Simulation summary

O_i in a-In-Ga-Zn-O (In:Ga:Zn = 2:1:3), charge -1, with O bonded to Ga at 2.06 Å, Zn at 2.08 Å, In at 2.21 Å / r2SCAN (remark: a learned potential made the glass; a lower form of another sort isn't counted) / Bader charge q_Bader of that O: -0.96 e